Simulation summary

Task: estimate the r²SCAN+rVV10 result for Ti2TaCo (Fm-3m, no. 225).
Answer: modulus of rigidity 49 GPa and tensile modulus 132 GPa